DFT (r2SCAN) run on SrMg2Rh2 in I4/mmm, Ca substituting for Mg, 25% Ca finished: DOS within ~0.4 eV of E_F = 0.524 states/eV per atom
DFT (r2SCAN) run on CuPt2(10-11) slab in R-3m, 11.6 Å slab finished: mean distance to the closest neighbouring atom = 2.563 Å, film thickness (nucleus to nucleus) = 9.142 Å, shortest interatomic contact = 2.549 Å
DFT-PBEsol run on GePd5RuSi2 in Amm2 finished: ΔE_f = -0.6 eV atom⁻¹
HSE06+D3 run on HfS2 in R-3m, sheet, 2-layer-thick film finished: energy of cleavage = 0.3 J/m²
DFT (r2SCAN) run on Br5Cs2IPb2 in Cm finished: crystal density = 4.963 g/cm3, mean distance to the closest neighbouring atom = 3.173 Å, lattice parameter a = 15.29 Å, cell parameter along the b axis = 4.572 Å, unit cell dimension c = 11.55 Å, conventional-cell β = 90.44 °
DFT (r2SCAN) run on In3Se8Sn3 in R-3m, Te_Se defect (next to 1 In and 3 Sn), 1-in-16 replacement finished: DOS within ~0.4 eV of E_F = 0.375 states/eV per atom
DFT-PBEsol run on NTh, (001) film, ca. 13 Å thick, outermost thorium exchanged for titanium finished: electron work function = 3.6 eV
HSEsol run on Mg2InBi in Pmmn, Hg substituting for In, 1 in 8 finished: DOS within ~0.4 eV of E_F = 0.393 states/eV per atom
DFT (r2SCAN) run on As3Ga5In2P4 in Cm, V_P× defect (site 3 of 4), vs. pure elements, 28 atoms/cell finished: E_f = 3.9 eV
HSE12s run on carbon nitride imide (HC2N3) finished: computed band gap E_g = 6.4 eV
DFT (r2SCAN) run on β-Li3O4Ta, Re_Ta defect, 1-in-4 replacement finished: ΔE_sub = 5.8 eV
HSEsol+SOC run on CdHg2Zn2S5 in R3m, (11-20) surface, 4.0 Å film finished: EA = 3.6 eV
DFT-PBEsol run on Ca4PbTe5(100) slab in I4/mmm, 9.0 Å slab finished: VBM depth below vacuum = 4.5 eV
DFT (r2SCAN) run on CdCl4K2 in C2/m, Se_Cl defect (next to 2 Cd), 1-in-16 replacement finished: M_tot per cell = 1 μ_B, highest spin moment of any atom = 0.653 μ_B
optB86b-vdW run on alpha-Si3N4 in P31c, Nb substituting for Si (site 2 of 2), 1 in 24 (remark: doubtful: differences from other cells or methods may come from unequal k-meshes, smearings or other settings) finished: highest spin moment of any atom = 0.725 μ_B
rMS-RPBEl run on WPd12In3 in P4/mmm, neutral Pd vacancy (site 4 of 5), 32-atom cell finished: DOS within ~0.4 eV of E_F = 0.543 states/eV per atom
DFT (r2SCAN) run on LaSi3Ta(11-20) slab in P63/mmc, 6.2 Å slab finished: mean distance to the closest neighbouring atom = 2.528 Å, film thickness (nucleus to nucleus) = 5.778 Å, shortest interatomic contact = 2.346 Å
DFT-PBEsol run on Cd2MgTe3(010) slab in Cc, 20.6 Å slab finished: E_surf = 0.3 J/m²
DFT (r2SCAN) run on AuBaGa(001) slab in P213, 10.4 Å slab finished: E_surf = 0.8 J/m²
DFT (r2SCAN) run on GeS5Se5Sn4, sheet finished: computed max. energy gap near E_F = 0.985 eV, computed energy gap between occupied and unoccupied states = 0.985 eV
hybrid DFT (HSE06) run on Ir4SiGe in Pmn21 finished: computed band gap E_g = 0.0 eV
HISS run on O4Pb3(100) slab in Pbam, 13.6 Å slab finished: computed E_g (direct) = 3.063 eV
HSE06+D3(BJ) run on Ga3InSeTe3 in P3m1 finished: computed max. energy gap near E_F = 1.173 eV, computed energy gap between occupied and unoccupied states = 1.173 eV
hybrid DFT (HSE06) run on La3NOS2(110) slab in C2/m, 7.8 Å slab finished: VBM depth below vacuum = 4.4 eV